Computed values

tetragonal TiRu6Al5 (I4/mmm), neutral Ti on the Al site (site 1 of 3), 24-atom cell; SOGGA11; DOS within ~0.4 eV of EF 0.665 states/eV per atom
tetragonal La2Ag4InGa3 (P-4m2), substitutional Si impurity at the In site, 1 in 4; PBEsol; DOS within ~0.4 eV of EF 0.579 states/eV per atom
orthorhombic CuZnAs (Cmc2_1), substitutional S impurity at the As site, 1 in 8; r2SCAN; DOS within ~0.4 eV of EF 0.161 states/eV per atom
SrPd2SnAs (Cmme), Si substituting for As, 1 in 6; r²SCAN+rVV10; DOS within ~0.4 eV of EF 0.456 states/eV per atom
VNi7 (P-6m2), neutral Ni vacancy (site 1 of 3), 24-atom cell; PBEsol; DOS within ~0.4 eV of EF 1.474 states/eV per atom; spin polarisation near the Fermi level -7.34 %; total spin moment per cell 1.389 μB; largest atomic spin magnetic moment 0.188 μB
In3AlN3P (P3m1), neutral N interstitial, 32-atom cell; r2SCAN; DOS within ~0.4 eV of EF 0.124 states/eV per atom
Cs2IrClBr5 (I4mm), Sb substituting for Ir, 1 in 4; LDA; DOS within ~0.4 eV of EF 0.648 states/eV per atom; spin polarisation near the Fermi level -14.29 %; total spin moment per cell 2.009 μB; largest atomic spin magnetic moment 0.403 μB
orthorhombic HfGaTl2 (Fmmm); BEEF-vdW; DOS within ~0.4 eV of EF 0.455 states/eV per atom
monoclinic In5N2As2Sb (Cm); r2SCAN; DOS within ~0.4 eV of EF 0.115 states/eV per atom
PdAl2 (Pnma); optB88-vdW; DOS within ~0.4 eV of EF 0.242 states/eV per atom
tetragonal MgSc2InN (P4/mmm); TM; DOS within ~0.4 eV of EF 0.244 states/eV per atom
trigonal Zr8In2C3N3 (P-3m1), neutral C monovacancy (site 2 of 2), 48-atom cell; HISS; DOS within ~0.4 eV of EF 0.254 states/eV per atom